Computed values

CdNiO2 (R-3m) by r²SCAN+U => ρ_calc 7.66 g/cc
ScTaO3S (C2/m) by r²SCAN+rVV10 => ρ_calc 6.28 g/cc, formation energy with respect to competing phases 66 meV per atom, E_coh per atom 7.00 eV per atom
Fe2Ru2CuGa7 (C2) by r²SCAN => ρ_calc 8.75 g/cc, formation energy with respect to competing phases 186 meV per atom, E_coh per atom 3.93 eV per atom, DOS at the Fermi level 0.37 per eV per atom
Sr2SnC3 (Pbam) by r²SCAN+rVV10 => ρ_calc 4.36 g/cc, formation energy with respect to competing phases 85 meV per atom, E_coh per atom 5.38 eV per atom, DOS at the Fermi level 0.29 per eV per atom